Calculated properties

compound & symmetry & system & theory & remark & result \\
\hline
OH-terminated amorphous SiO$_2$ (4.1 OH nm⁻²) & - & reaction [C2H3O2]* + WF6 → F* + [C2H3O2]WF5 at a full inhibitor layer of acetic acid (bound by AcOH + OH* → C2H3O2* + H2O; 3.4 per nm²), 1.45 nm² surface unit cell, gas-phase pressure of 10 Pa & transition-state theory on optB88-vdW//r2SCAN+rVV10 & not checked against measurements; an unconfirmed saddle; one patch of a glass that a learned potential made; the slab has a lower form; with estimated vibrations & Arrhenius parameter E$_a$ for the rate constant from the adsorbed state at 400 °C 1.35 eV; log10 k$_{fwd}$ (k$_{fwd}$ in s⁻¹, adsorbed reactant) at 400 °C 0.5; base-10 logarithm of the reverse rate coefficient in s⁻¹ at 400 °C -2.0; log10 of the probability of reaction per gas-surface collision at 400 °C -12.2 \\
LaRh2Si2 & I4/mmm & r2SCAN structure & r2SCAN + Boltzmann transport with a constant relaxation time & this method missed its lab check on Hall coefficients for a constant mean free path; a component's sign depends on the scattering that is assumed & ordinary R$_H$ at 295 K (H ∥ a, low-field limit, negative if electron-like) 5.49 ×10⁻¹⁰ m³/C; 295 K low-field ordinary Hall coefficient (B along c, electrons negative, holes positive) 2.32 ×10⁻¹⁰ m³/C; ordinary Hall coefficient R$_0$ in the weak-field limit at 295 K, averaged over directions (negative for electron-like carriers) 4.43 ×10⁻¹⁰ m³/C \\
amorphous multicomponent oxide with In, Ga and Zn cations in a mole ratio of 2:1:1 & - & O atom (neighbours In at 2.09 Å (which has 6 O), In at 2.12 Å (4 O), In at 2.16 Å (5 O); 3.0 Å from the defect) at an O vacancy (charge +1; the missing O was bonded to 2 In and 1 Ga; nearest metals Ga at 1.8 Å, In at 2.1 Å, In at 2.4 Å, In at 2.8 Å and Ga at 3.4 Å) & HSE06 on r2SCAN geometries & a learned potential made the glass; this form is never the stable one in HSE06 & s-orbital spin population in the atom's PAW sphere 0.006 electrons; p contribution to the atom's net spin in its projector augmented-wave (PAW) sphere 0.059 electrons \\
Si(111), with one F on each top Si atom & - & etch step (*Si)3SiF + HCl(g) → (*Si)2SiClF + *SiH (HCl breaking the Si-Si back bond), 1.15 nm² cell & r2SCAN+rVV10 & this method missed its lab check on barriers & intrinsic activation barrier (referenced to the adsorbed reactants) 1.76 eV; TS energy relative to isolated reactants 1.65 eV; backward barrier 1.82 eV; largest energy rise from any state to a later one on the reaction profile (overall barrier) 1.76 eV \\
the gas-phase reaction TeMe(SiH3) → TeMe + SiH3 & - & - & PBE0-D3(BJ) & - & d$_{reactant}$(Te-Si), leaving ligand 2.484 Å; total Wiberg-Mayer bond order to the leaving ligand 1.05; relaxed bond force constant k$_{relaxed}$ for the bond that dissociates 171 N/m; Bader charge of the leaving ligand in the reactant 0.42 e; electronic dissociation energy to frozen fragments 288 kJ/mol \\
gas-phase dissociative electron attachment e⁻ + nOctSH → CH3CH2CH2CH2CH2CH2CH2CH2S + H⁻ & - & parent molecule: 1-octanethiol & CCSD(T)//ωB97X-D3(BJ) & not checked against measurements & thermochemical onset at 0 K 2.94 eV \\
the gas-phase dissociation ReCl2 → ReCl + Cl & - & - & PBE0-D3(BJ)//ωB97X-D3(BJ) & not checked against measurements; includes a large, rough spin-orbit shift; a ground state's spin is unsure & bond dissociation energy D_0 4.62 eV \\
MoBr$_4$(g) + 4/3 SiH$_3$CH$_3$(g) → Mo(s) + 4/3 SiBr$_3$CH$_3$(g) + 2 H$_2$(g) & - & - & RPBE//rev-vdW-DF2 & this method missed its lab check, putting depositions too far uphill & electronic reaction energy ΔE$_r$ -1.87 eV; free energy of reaction, ΔG$_r$, at 200 °C and a partial pressure of 1 bar for each gas -2.20 eV; free energy of reaction, ΔG$_r$, at 300 °C and a partial pressure of 1 bar for each gas -2.26 eV; free energy of reaction, ΔG$_r$, at 400 °C and a partial pressure of 1 bar for each gas -2.32 eV \\
gas-phase dissociation nPrSH → nPr + SH & - & parent molecule: 1-propanethiol & B2GP-PLYP-D3(BJ)//ωB97X-D3(BJ) & not checked against measurements & bond dissociation energy D_0 3.04 eV \\
Ni$_2$Si & Pnma & unsupported Ø 0.57 nm nanowire with [010] axial orientation, made, 9 atoms per unit cell, composition Ni$_6$Si$_3$ & RPBE on rescaled r2SCAN geometries & - & N(E$_F$) 0.681 states/(eV atom) \\
isolated neutral Kr–Cd atom pair & - & lowest electronic state found, interaction energy divided by the bare nuclear Coulomb repulsion & scalar-relativistic r2SCAN & not checked against measurements & interatomic screening function at 2.2 Å separation 0.000242; interatomic screening function at 2.4 Å separation 0.000144; interatomic screening function at 2.6 Å separation 8.65e-05; interatomic screening function at 2.8 Å separation 5.12e-05; interatomic screening function at 3 Å separation 2.95e-05; interatomic screening function at 3.25 Å separation 1.39e-05 \\
(100)-(2×1) Si$_{0.5}$Ge$_{0.5}$ with one F on each dimer atom & - & etch step (*Ge)2(*SiF)GeF + H(g) → (*Ge)2GeHF + *SiF• (H• breaking the Ge-Si dimer bond, from the Ge side), A = 1.22 nm² per surface cell & r2SCAN+rVV10 & one random arrangement of the alloy & length of the newly formed Ge-H bond in the product 1.53 Å \\
non-crystalline InGaZnO$_4$ & - & 12 non-hydroxyl O atoms (those within 4 Å of the defect) at interstitial H (charge -1; as a hydroxyl; nearest metals In at 2.6 Å, Zn at 2.6 Å, Ga at 2.7 Å, In at 2.7 Å and In at 2.7 Å) & r2SCAN & not checked against measurements; a learned potential made the glass; metals trap two of the electrons, and in HSE06 such forms are almost never as stable as charge +1; without the cell's charged background, about 0.2 eV higher per unit of positive charge & mean initial-state chemical shift in O 1s binding energy with respect to the same sites in the defect-free host -0.12 eV \\
antipolar Pbca-ZrO$_2$ with 18.8% of the host cations replaced by scandium and 4.69% of the oxygen sites left vacant to compensate & - & cell and ions relaxed to zero stress, single Zr$_{26}$Sc$_6$O$_{61}$ SQS cell & r2SCAN+rVV10 & - & unit-cell volume per cation site 33.37 Å³ \\
In2O3 (Ia-3) with H on 2.08% of the O sites (9.5×10²⁰ cm⁻³) & - & periodic array of neutral dopants, at the undoped r2SCAN lattice & r2SCAN & not checked against measurements & SOC-induced change in E$_F$ − E$_{CBM}$ (undoped host, rigid-band approximation, same electron concentration) -0.001 eV \\
Si-Si bond cleavage in Si(OH)$_3$-SiH$_3$ (a cluster model of silicon) by F⁻ in aqueous solution & - & no further explicit waters, etchant at 1 mol/L, associative path & ωB97M-V/C-PCM//B3LYP-D4 & this method missed its lab check; with so few waters the separated reactants lie too high, so the etchant seems too reactive & Gibbs free energy of the reactant complex relative to the separated reactants at 25 °C -40.2 kJ/mol; ΔG‡(TS1) vs. separated reactants (Si–F formation, 25 °C) -22.1 kJ/mol; ΔG for forming the first intermediate, an adduct, from the separate reactants at 25 °C -45.9 kJ/mol; free energy of the second transition state (Si–Si bond breaking) with respect to the isolated reactants at 25 °C -44.3 kJ/mol; ΔG of the second intermediate vs. separated reactants (bond broken, new group bound to the center, 25 °C) -57.1 kJ/mol; Gibbs free energy of TS3 (H transfer) relative to the separated reactants at 25 °C -53.2 kJ/mol \\
bare TiN(100) & - & tetrakis(dimethylamido)hafnium adsorbed on a full inhibitor layer of acetic acid (bound by AcOH → C2H3O2* + ½ H2; 5.6 per nm²), less one molecule per cell,, 1.78 nm² cell, gas at 10 Pa & transition-state theory on r2SCAN+rVV10 & not checked against measurements; its electronic state is in doubt; with estimated vibrations & log10(equilibrium coverage) of the molecularly adsorbed species at 250 °C, as a fraction of sites and with reactions neglected -4.4 \\
second transition state in the aqueous cleavage of the Ge-N bond of Ge(OH)3-NHGe(OH)3 (a cluster model of the oxidised surface of a nitride of Ge) by HCl & - & 3 further explicit waters, etchant at 1 mol/L, its parts already together, associative path; at this point: Ge-N breaks & B3LYP-D4/C-PCM & - & Ge(central)–N(leaving) bond length 2.586 Å; unsigned wavenumber of the imaginary mode 83 1/cm \\
Al$_3$Sc & Pm$\bar{3}$m & free-standing (100) slab, 0.61 nm thick,, 3-atomic-layer slab, Al termination on both surfaces, ordered H overlayer adsorbed on the upper one at a coverage of 6 atoms/nm² & RPBE on rescaled r2SCAN geometries & this method missed its lab check on elements' work functions & work function Φ averaged over both faces 4.12 eV \\
Si$_3$N$_4$ & - & N PKA, β-Si$_3$N$_4$, PKA on a threefold axis and bonded to 3 Si, 182-atom supercell, 0 K, recoil direction ~3° from [0001], 87° from the direction to a bonded neighbor, impact parameter 0.1 Å with the N atom 2.9 Å ahead & r2SCAN molecular dynamics & - & maximum displacement of the primary knock-on atom after a recoil of 11.9 eV 1.85 Å; maximum displacement of the primary knock-on atom after a recoil of 14.3 eV 2.24 Å; maximum displacement of the primary knock-on atom after a recoil of 15.7 eV 2.51 Å; maximum displacement of the primary knock-on atom after a recoil of 17.2 eV 2.87 Å \\
fcc Cu(111)/C (3 atoms/nm²)/fcc Cu(111) interface & - & from bottom to top, no twist between close-packed directions, aligned leads & PBEsol & the same calculation in r2SCAN missed its lab check; an idealized interface & W$_{sep}$ at the weakest cut 2.99 J m-2 \\
amorphous In-Zn oxide (In:Zn = 1:2) & - & O atom (bonded to 2 In and 2 Zn; 3.23 Å from the defect) at an O vacancy holding one H (charge +1; as H on metal; the missing O was bonded to 4 In; nearest metals In at 1.9 Å, In at 2.2 Å, In at 2.5 Å, Zn at 2.9 Å and In at 2.9 Å) & LAK on r2SCAN geometries & such values missed their lab check; a learned potential made the glass & electric quadrupole coupling constant C_Q of the O-17 nucleus 2.26 MHz \\
isolated neutral Rb–Tc atom pair & - & lowest electronic state found, relative to the separated-atom limit & scalar-relativistic Hartree-Fock & not checked against measurements & E$_{int}$ at R = 1.4 Å 40.64 eV; E$_{int}$ at R = 1.5 Å 28.37 eV; E$_{int}$ at R = 1.6 Å 19.96 eV; E$_{int}$ at R = 1.8 Å 10.56 eV; E$_{int}$ at R = 2 Å 6.091 eV; E$_{int}$ at R = 2.2 Å 3.763 eV \\
HfO$_2$ with the monoclinic P21/c structure and dual cation substitution by Si (3.12%) and Ti (3.12%) & - & cell and ions relaxed to zero stress, single Hf$_{30}$SiTiO$_{64}$ SQS cell & r2SCAN+rVV10 & - & ρ 9.844 g/cm^3; effective polar phonon frequency 343 1/cm \\